Calculated properties

Ag2BeGeO4 (I-4, No. 82) / r2SCAN+D3(BJ)-ATM / formation energy: -1.49 eV/atom